Within r2SCAN+rVV10, CsErTe2 in R-3m, no. 166 is found to have a density of 6.03 g/cm3 and an energy relative to the most stable decomposition products of -81 meV atom⁻¹. Within r2SCAN, TiNi3Al2 in P-3m1, no. 164 is found to have a density of 6.28 g/cm3, an energy relative to the most stable decomposition products of 11 meV atom⁻¹, a cohesive energy E_c of 4.94 eV per atom and a N(E_F) of 0.55 per eV per atom. Mo4O11 in Pnma, no. 62 was studied in HSE06, where its density equals 4.12 g/cm3. CaCuGe2 in Cmcm was studied in r2SCAN, where its density equals 5.43 g/cm3, its energy relative to the most stable decomposition products equals 20 meV atom⁻¹, its cohesive energy E_c equals 3.88 eV per atom and its N(E_F) equals 0.27 per eV per atom. Within r2SCAN, LaMg2Ni9 in R-3m, no. 166 is found to have a density of 7.39 g/cm3, an energy relative to the most stable decomposition products of 8 meV atom⁻¹, a cohesive energy E_c of 4.30 eV per atom and a N(E_F) of 0.67 per eV per atom. Measurements on LaMg2Ni9 (R-3m) find a density of 7.11 g/cm³. MgHf2N3 in Pnma, no. 62 was studied in r2SCAN, where its density equals 10.46 g/cm3, its energy relative to the most stable decomposition products equals 5 meV atom⁻¹, its cohesive energy E_c equals 6.57 eV per atom and its N(E_F) equals 0.15 per eV per atom. Within r2SCAN, Sc2Ni3 in Cmce, no. 64 is found to have a density of 5.91 g/cm3, an energy relative to the most stable decomposition products of 51 meV atom⁻¹, a cohesive energy E_c of 4.83 eV per atom and a N(E_F) of 0.62 per eV per atom. RbAu2AsS4 in I222, no. 23 was studied in r2SCAN+rVV10, where its density equals 5.41 g/cm3, its energy relative to the most stable decomposition products equals 40 meV atom⁻¹ and its cohesive energy E_c equals 3.38 eV per atom.